At the hybrid DFT (HSE06) level, monoclinic SrCa5SeTe5 (space group Cm) shows an avg. distance from Sr to its 6 NNs of 3.255 Å and an avg. distance from Ca to its 6 NNs of 3.171 Å. At the DFT (PBEsol) level, monoclinic Sr2CuF8 (space group C2/m) shows an avg. distance from Sr to its 6 NNs of 2.469 Å.